{"compound": "Tl2Se2O5", "space_group": "P1", "method": "r2SCAN", "formation energy per atom [eV per atom]": -0.87}